| compound | case | functional | remark | ΔE_ads relative to the clean surface (positive = weaker adsorption) [eV] |
|---|---|---|---|---|
| SiCl4/CO-covered δ-Ni2Si(100) (b < a < c, Ni-terminated, 5.7 CO/nm²) | simulation cell of 1.05 nm² in the surface plane | RPBE//rev-vdW-DF2 | the same calculation in rev-vdW-DF2 missed its lab check on clean surfaces; it binds differently on the clean surface | 0.32 |
| HCOO adsorbed on Ru(0001) precovered with 1.3 dmbd per nm² | 1.59 nm² cell, dmbd: 2,3-dimethylbutadiene | r2SCAN+rVV10//rev-vdW-DF2 | the same calculation in rev-vdW-DF2 missed its lab check on clean surfaces; the clean surface's cell may differ in width | -0.08 |
| MoO2Br2 on Mo3Si(110) with Si termination and an Br precoverage of 7.4 per nm² | simulation cell of 1.35 nm² in the surface plane | r2SCAN+rVV10//rev-vdW-DF2 | the same calculation in rev-vdW-DF2 missed its lab check on clean surfaces; it may split as it lands; it binds differently on the clean surface | 3.18 |
| Ni(acac)2 adsorbed on Ni/Si-terminated NiSi(111) precovered with 3.9 I per nm² | 1.54 nm² cell, acac: acetylacetonate | optB88-vdW//rev-vdW-DF2 | the same calculation in rev-vdW-DF2 missed its lab check on clean surfaces; it binds differently on the clean surface | 0.44 |
| OH adsorbate on Rh(211) precovered with acetylacetonate (acac) at an areal density of 1.7 nm⁻² | 1.78 nm² cell, acac: acetylacetonate | rev-vdW-DF2 | this method missed its lab check on clean surfaces; the clean surface's cell may differ in width | 0.02 |
| H(ads) on Mo(110) precovered with acac (C5H7O2) at 1.7 ligands/nm² | 1.75 nm² cell, acac: acetylacetonate | optB88-vdW//rev-vdW-DF2 | the same calculation in rev-vdW-DF2 missed its lab check on clean surfaces; the search may have missed a lower arrangement of the layer; the clean surface's cell may differ in width | -0.07 |
| SiH2Cl on Co/Si-terminated CoSi(100) with preadsorbed acac (2.6 nm⁻²) | 1.56 nm² cell, acac: acetylacetonate | RPBE//rev-vdW-DF2 | the same calculation in rev-vdW-DF2 missed its lab check on clean surfaces; the clean surface's cell may differ in width | 0.59 |
| CH3CH2OH on the (111) face of iridium precovered by N,N′-dimethylacetamidinate at 2.5 per nm² | 1.61 nm² cell, Me-amd: N,N'-dimethylacetamidinate | optB88-vdW//rev-vdW-DF2 | the same calculation in rev-vdW-DF2 missed its lab check on clean surfaces; the clean surface's cell may differ in width; it binds differently on the clean surface | -0.12 |
| TiCpCl3 adsorbed on Si-terminated C54-TiSi2(111) precovered with 17.6 Ti per nm² | 1.36 nm² cell | r2SCAN+rVV10//rev-vdW-DF2 | the same calculation in rev-vdW-DF2 missed its lab check on clean surfaces; the program warned about an electronic state; an adsorbed state may be short-lived; it may split as it lands; it binds differently on the clean surface | -4.07 |
| MoCl4 on CH3-precovered (6.5 nm⁻²) Si-terminated tetragonal MoSi2(112) | simulation cell of 1.24 nm² in the surface plane | optB88-vdW//rev-vdW-DF2 | the same calculation in rev-vdW-DF2 missed its lab check on clean surfaces; the surface itself rearranges; the layer rearranges into a higher form than its reference, and a lower one may exist; it may split as it lands; the layer has a lower arrangement that the search missed; may include a further rebuilding of the surface | 1.77 |
| SiH3SiHSiH3 adsorbed on Si-terminated CoSi2(111) precovered with 0.7 iPr-dad per nm² | 1.49 nm² cell, iPr-dad: 1,4-diisopropyl-1,4-diazabutadiene | optB88-vdW//rev-vdW-DF2 | the same calculation in rev-vdW-DF2 missed its lab check on clean surfaces; a pose with a barely broken bond is lower; an adsorbed state may be short-lived; a bond is so stretched that an adsorbate may be little more than its pieces; the clean surface was searched harder than the layer; the clean surface's cell may differ in width | 0.04 |
| TiCl4 on Al3Ti(110) with Al termination and an Cl precoverage of 10.0 per nm² | simulation cell of 1.4 nm² in the surface plane | RPBE//rev-vdW-DF2 | the same calculation in rev-vdW-DF2 missed its lab check on clean surfaces; the surface itself rearranges; an adsorbed state may be short-lived; the layer has a lower arrangement that the search missed; may include a further rebuilding of the surface; it binds differently on the clean surface | 1.30 |
| WCl6 on the Si-terminated tetragonal WSi2(112) surface at an initial H coverage of 7.2 atoms/nm² | simulation cell of 1.24 nm² in the surface plane | optB88-vdW//rev-vdW-DF2 | the same calculation in rev-vdW-DF2 missed its lab check on clean surfaces; the layer rearranges into a higher form than its reference, and a lower one may exist; a ligand has nearly left the adsorbed molecule; an adsorbed state may be short-lived | 0.45 |
| Si2H6 adsorbed on Si-terminated IrSi(011) (axes b < a < c) precovered with 2.5 CH2CHCH2 per nm² | simulation cell of 1.57 nm² in the surface plane | optB88-vdW//rev-vdW-DF2 | the same calculation in rev-vdW-DF2 missed its lab check on clean surfaces; it may split as it lands; an adsorbed state may be short-lived; it binds differently on the clean surface | 0.00 |